Calculated properties

bare tungsten(110), reaction PhCOOH → C7H5O2* + H* (by C-H scission; PhCOOH = benzoic acid), 1.13 nm² cell by r2SCAN+rVV10 → net Bader charge of the reacting W atom at the TS 0.35 e, net Bader charge of the reacting C atom at the TS -0.47 e, net Bader charge of the reacting H atom at the TS -0.16 e